Simulation summary

β-Ga2O3 (space group #12), +3% uniaxial deformation along [010]
functional: PBEsol
energy difference ΔE with respect to the unstrained lattice: 7.262 meV/atom
stress along the uniaxial loading direction (positive for tension): 7.115 GPa

In3Ga2Sb5 (space group R3m), -2% biaxial strain in the (0001) plane
functional: MACE-MPA-0 (machine-learned potential)
energy difference ΔE with respect to the unstrained lattice: 7.901 meV/atom
average in-plane normal stress (+ tensile, − compressive): -1.920 GPa

K2PdC2 (space group P-3m1), +2.4% uniaxial strain along [0001]
functional: PBE
energy difference ΔE with respect to the unstrained lattice: 9.083 meV/atom
stress along the uniaxial loading direction (positive for tension): 5.074 GPa

ordered Ga0.5Al0.5Te, isolated sheet, biaxial in-plane strain ε = -0.8%
functional: PBEsol
energy difference ΔE with respect to the unstrained lattice: 1.216 meV/atom
average in-plane stress σ_2D (+ tensile, − compressive): -0.622 N/m

Ba4Ti3O10 (space group Cmce), +2.4% uniaxial strain along [010]
functional: rigid-ion Morse (force field)
remark: doubtful
energy difference ΔE with respect to the unstrained lattice: 4.846 meV/atom
stress along the uniaxial loading direction (positive for tension): 4.563 GPa

Ga4MgCdO8 (space group #216), (001) plane strained biaxially by +1%
functional: GFN1-xTB (tight binding)
energy difference ΔE with respect to the unstrained lattice: 0.566 meV/atom
average in-plane normal stress (+ tensile, − compressive): 0.784 GPa

ordered Mg0.5Zn0.5O (space group #115), (001) plane strained biaxially by -0.5%
functional: LDA
energy difference ΔE with respect to the unstrained lattice: 0.169 meV/atom
average in-plane normal stress (+ tensile, − compressive): -0.473 GPa

wurtzite InN (space group P63mc), +2.4% uniaxial strain along [0001]
functional: SevenNet-0 (machine-learned potential)
energy difference ΔE with respect to the unstrained lattice: 4.455 meV/atom
stress along the uniaxial loading direction (positive for tension): 3.784 GPa

TiSn2S4Se2 (space group P3m1), +6.75% shear strain between [1-100] and [0001]
functional: PET-MAD-S 1.6+D3(BJ) (machine-learned potential)
energy difference ΔE with respect to the unstrained lattice: 3.593 meV/atom
τ_shear: 0.795 GPa

TaAlBa2O6 (space group #123), (100) plane strained biaxially by -1%
functional: PET-OMat-S (machine-learned potential)
energy difference ΔE with respect to the unstrained lattice: 2.446 meV/atom
average in-plane normal stress (+ tensile, − compressive): -3.038 GPa

CoFeB2 (space group #31), (001) plane strained biaxially by +3%, remaining dimensions unchanged
functional: PET-OMat-S (machine-learned potential)
energy difference ΔE with respect to the unstrained lattice: 25.01 meV/atom
average in-plane normal stress (+ tensile, − compressive): 15.74 GPa

GaP (space group R-3m), -2.4% biaxial strain in the (10-10) plane, other dimensions held
functional: GFN1-xTB (tight binding)
energy difference ΔE with respect to the unstrained lattice: 14.29 meV/atom
average in-plane normal stress (+ tensile, − compressive): -4.287 GPa

ScInN2 (space group R-3m), -4.5% uniaxial strain along [0001]
functional: optB88-vdW
energy difference ΔE with respect to the unstrained lattice: 23.74 meV/atom
stress along the uniaxial loading direction (positive for tension): -13.43 GPa

rhombohedral Sb (space group #166), -1.5% uniaxial deformation along [1-100]
functional: PBE
energy difference ΔE with respect to the unstrained lattice: 1.425 meV/atom
stress along the uniaxial loading direction (positive for tension): -0.910 GPa

ZnMn (space group #221), (110) plane strained biaxially by -1%
functional: PET-OMat-S (machine-learned potential)
energy difference ΔE with respect to the unstrained lattice: 1.794 meV/atom
average in-plane normal stress (+ tensile, − compressive): -2.183 GPa

CdPbS2O6 (space group #6), (001) plane strained biaxially by +1.5%, remaining dimensions unchanged
functional: PET-OMAD-S (machine-learned potential)
energy difference ΔE with respect to the unstrained lattice: 2.000 meV/atom
average in-plane normal stress (+ tensile, − compressive): 1.469 GPa

wurtzite SiGe (space group P63mc), -3.6% uniaxial strain along [0001]
functional: r2SCAN
energy difference ΔE with respect to the unstrained lattice: 18.19 meV/atom
stress along the uniaxial loading direction (positive for tension): -7.740 GPa

rutile MgF2 (space group P42/mnm), -2.4% biaxial strain in the (001) plane
functional: PBE+D3
energy difference ΔE with respect to the unstrained lattice: 7.325 meV/atom
average in-plane normal stress (+ tensile, − compressive): -4.425 GPa

C49 TiSi2, (010) plane strained biaxially by +1%
functional: PET-MAD-S 1.6 (machine-learned potential)
energy difference ΔE with respect to the unstrained lattice: 2.844 meV/atom
average in-plane normal stress (+ tensile, − compressive): 3.247 GPa

Co2Mn3O5 (space group #166), (11-20) plane strained biaxially by -0.75%
functional: rigid-ion Morse (force field)
energy difference ΔE with respect to the unstrained lattice: 1.009 meV/atom
average in-plane normal stress (+ tensile, − compressive): -2.101 GPa

Ti2SrBaO6 (space group #225), (110) plane strained biaxially by -2.4%
functional: LDA
energy difference ΔE with respect to the unstrained lattice: 19.22 meV/atom
average in-plane normal stress (+ tensile, − compressive): -10.85 GPa

Cu3Zn2Ca (space group #65), +1.5% uniaxial deformation along [100]
functional: PW91
energy difference ΔE with respect to the unstrained lattice: 1.124 meV/atom
stress along the uniaxial loading direction (positive for tension): 1.302 GPa

AlGa2As3 (space group #119), +3% uniaxial deformation along [110]
functional: GFN1-xTB (tight binding)
energy difference ΔE with respect to the unstrained lattice: 3.697 meV/atom
stress along the uniaxial loading direction (positive for tension): 1.737 GPa

MoSTe, isolated sheet, biaxial in-plane strain ε = -2%
functional: PET-OMat-S (machine-learned potential)
energy difference ΔE with respect to the unstrained lattice: 11.57 meV/atom
average in-plane stress σ_2D (+ tensile, − compressive): -2.965 N/m

PtPd2Ni5Si8 (space group Pm), -3% biaxial strain in the (100) plane
functional: PET-OMat-S (machine-learned potential)
energy difference ΔE with respect to the unstrained lattice: 14.84 meV/atom
average in-plane normal stress (+ tensile, − compressive): -6.242 GPa

Bi2Sn3 (space group #224), uniaxial [111] strain of +4.5%, laterally clamped
functional: PBE
energy difference ΔE with respect to the unstrained lattice: 8.217 meV/atom
stress along the uniaxial loading direction (positive for tension): 1.488 GPa

B2 ZnAg, (001) plane strained biaxially by -2.25%
functional: PBE
remark: doubtful
energy difference ΔE with respect to the unstrained lattice: 3.380 meV/atom

Si (space group C2/m), +1.6% biaxial strain in the (001) plane, other dimensions held
functional: PET-OMat-S (machine-learned potential)
energy difference ΔE with respect to the unstrained lattice: 6.004 meV/atom
average in-plane normal stress (+ tensile, − compressive): 2.739 GPa

PdPtS4, isolated sheet, biaxial in-plane strain ε = -3%
functional: rev-vdW-DF2
energy difference ΔE with respect to the unstrained lattice: 21.76 meV/atom
average in-plane stress σ_2D (+ tensile, − compressive): -3.327 N/m

Sr2TiTaO6 (space group P4/mmm), +1.5% uniaxial strain along [100]
functional: MACE-MPA-0 (machine-learned potential)
energy difference ΔE with respect to the unstrained lattice: 2.455 meV/atom
stress along the uniaxial loading direction (positive for tension): 3.967 GPa

Sc4InAl2GaN8 (space group P2/m), +2% uniaxial strain along [010]
functional: PET-MAD-S 1.6+D3(BJ) (machine-learned potential)
energy difference ΔE with respect to the unstrained lattice: 4.929 meV/atom
stress along the uniaxial loading direction (positive for tension): 7.615 GPa

TiSi3O8 (space group R3m), +1.12% shear strain between [0001] and [1-100]
functional: MACE-MPA-0 (machine-learned potential)
energy difference ΔE with respect to the unstrained lattice: -4.422 meV/atom
τ_shear: 0.471 GPa